Simulation summary

r2SCAN+rVV10 run on CuZn(110) on B-ended HfB2(0001) (aluminium diboride structure) finished: work of separation = 3.59 J/m², work of adhesion (at most twice the metal's surface energy) = 3.23 J/m², contact angle = 0 degrees, spacing = 1.87 Å
r2SCAN with hybrid band edges run on amorphous Al0.6Be0.4O1.3 gate dielectric on GaN (remark: a learned potential made the glass; this method failed a lab check: barrier for electrons) finished: electron barrier = 2.689 eV